Computed values

HSE06 on r2SCAN geometries run on low-density a-InGaZnO4 (ρ = 5.24 g/cm³), O vacancy holding one H (charge 0; as H on metal; the missing O was bonded to 2 Ga and 1 Zn; nearest metals Ga at 1.8 Å, Ga at 2.0 Å, Zn at 2.3 Å, In at 3.4 Å and In at 3.9 Å) (remark: not checked against measurements; a learned potential made the glass; it may ionize in a larger cell; this form is never the stable one in HSE06) finished: second-moment width √M2 of the full In, Ga and H ESR hyperfine envelope = 168.3 mT, second-moment width √M2 of the full In, Ga and H ESR hyperfine envelope omitting the nucleus with the largest share of M2 = 19.5 mT, spin participation ratio (as a fraction of a cell of about 170 atoms) = 0.022